First-principles data

According to r²SCAN+rVV10, ordered ThNBr0.5Cl0.5 (P21/m) (+3% (001) biaxial strain) has a ΔE vs. the undeformed cell of 15.17 meV/atom and a half-trace of the in-plane stress tensor (compression negative) of 3.809 GPa.
According to PBE, ordered AlTe0.25Se0.25S0.5 (P3m1) (+1% (0001) biaxial strain) (remark: doubtful: it includes the strain energy of another functional's geometry) has a ΔE vs. the undeformed cell of -2.588 meV/atom.
At the PET-OMAD-S (machine-learned potential) level, ordered Cs0.5Na0.5Cl (R-3m) ((0001)-plane biaxial strain: +3%, cell clamped out of plane) shows a ΔE vs. the undeformed cell of 5.858 meV/atom and a half-trace of the in-plane stress tensor (compression negative) of 0.981 GPa.
At the rigid-ion Morse (force field) level, SnSiGe2O8 (P2/m) (+3.38% shear strain between [001] and [010]) shows a ΔE vs. the undeformed cell of 4.812 meV/atom and a shear stress τ of 4.696 GPa.
According to PBE, cristobalite-type BAsO4 (I-4) (+3% uniaxial strain along [110]) has a ΔE vs. the undeformed cell of 2.029 meV/atom and an applied uniaxial stress (σ > 0 for tension) of 2.138 GPa.
At the PBEsol level, W2MoO9 (Cmmm) (-1.6% (001) biaxial strain) shows a ΔE vs. the undeformed cell of 12.03 meV/atom and a half-trace of the in-plane stress tensor (compression negative) of -7.817 GPa.
At the MACE-MPA-0 (machine-learned potential) level, a 2D form of ordered W0.75Mo0.25S2 (in-plane uniaxial ε = +2%, ⊥ shortest lattice translation, other dimensions kept constant) shows a ΔE vs. the undeformed cell of 5.084 meV/atom and a uniaxial stress (tension positive) of 2.704 N/m.
At the optB88-vdW level, ZrSSe (P3m1) (uniaxial [11-20] strain of +2.4%, laterally clamped) shows a ΔE vs. the undeformed cell of 5.194 meV/atom and an applied uniaxial stress (σ > 0 for tension) of 2.792 GPa.
According to PBE, PdCo2NiO4 (P2/m) ((100)-plane biaxial strain: -2.25%, cell clamped out of plane) has a ΔE vs. the undeformed cell of 18.60 meV/atom and a half-trace of the in-plane stress tensor (compression negative) of -13.51 GPa.
According to SevenNet-0 (machine-learned potential), TaNbO5 (Pmm2) (+1% (100) biaxial strain) has a ΔE vs. the undeformed cell of 2.233 meV/atom and a half-trace of the in-plane stress tensor (compression negative) of 2.433 GPa.
According to MACE-MPA-0 (machine-learned potential), TaMoO4 (P21/c) (+2.25% shear strain between [001] and [010]) has a ΔE vs. the undeformed cell of 1.895 meV/atom and a shear stress τ of 2.362 GPa.
According to SevenNet-0 (machine-learned potential), PbSb2O6-type CaSb2O6 (P-31m) (+0.75% uniaxial strain along [1-100]) has a ΔE vs. the undeformed cell of 0.381 meV/atom and an applied uniaxial stress (σ > 0 for tension) of 1.180 GPa.
According to SevenNet-l3i5 (machine-learned potential), ScInSi2O7 (C2) (-1% (001) biaxial strain) has a ΔE vs. the undeformed cell of 1.585 meV/atom and a half-trace of the in-plane stress tensor (compression negative) of -2.107 GPa.
According to PBE+D3(BJ), MgSnO2 (Imma) (uniaxial [010] strain of +0.5%) has a ΔE vs. the undeformed cell of 0.260 meV/atom and an applied uniaxial stress (σ > 0 for tension) of 1.039 GPa.
At the PBE level, PdAuSn8 (C222) (+2% (001) biaxial strain) (remark: doubtful) shows a ΔE vs. the undeformed cell of 4.825 meV/atom.
According to PBE, ordered SnS1.5Se0.5 (Ima2) ((001)-plane biaxial strain: +1%, cell clamped out of plane) has a ΔE vs. the undeformed cell of 1.051 meV/atom and a half-trace of the in-plane stress tensor (compression negative) of 0.859 GPa.
At the r2SCAN level, ordered Hg0.25Zn0.75S0.75Te0.25 (Cm) (uniaxial [001] strain of +1.5%, laterally clamped) shows a ΔE vs. the undeformed cell of 1.304 meV/atom and an applied uniaxial stress (σ > 0 for tension) of 1.196 GPa.
At the MACE-MPA-0 (machine-learned potential) level, Li3Al2 (R-3m) (+1.2% (11-20) biaxial strain) shows a ΔE vs. the undeformed cell of 1.460 meV/atom and a half-trace of the in-plane stress tensor (compression negative) of 1.192 GPa.
At the LDA level, Pb2SnS2Se (Imm2) (+3% (001) biaxial strain) shows a ΔE vs. the undeformed cell of 15.63 meV/atom and a half-trace of the in-plane stress tensor (compression negative) of 3.142 GPa.
According to rigid-ion Morse (force field), ordered Ge0.5Si0.5O2 (Cmmm) (uniaxial [100] strain of +1%) has a ΔE vs. the undeformed cell of 0.925 meV/atom and an applied uniaxial stress (σ > 0 for tension) of 3.287 GPa.
According to PET-OMAD-S (machine-learned potential), ordered Hf0.6Zr0.4N (R-3m) (uniaxial [1-100] strain of -2%) has a ΔE vs. the undeformed cell of 4.664 meV/atom and an applied uniaxial stress (σ > 0 for tension) of -6.432 GPa.
At the PET-MAD-S 1.6 (machine-learned potential) level, B2S2Te (I41md) (uniaxial [110] strain of -3.6%) shows a ΔE vs. the undeformed cell of 9.773 meV/atom and an applied uniaxial stress (σ > 0 for tension) of -5.318 GPa.
According to MACE-MPA-0 (machine-learned potential), KTaO3 (Pm-3m) (+2.4% biaxial strain in the (111) plane) has a ΔE vs. the undeformed cell of 14.94 meV/atom and a half-trace of the in-plane stress tensor (compression negative) of 7.499 GPa.
According to rigid-ion Morse (force field), MgZn2O3 (P-3m1) (+4.5% (0001) biaxial strain) has a ΔE vs. the undeformed cell of 39.14 meV/atom and a half-trace of the in-plane stress tensor (compression negative) of 14.01 GPa.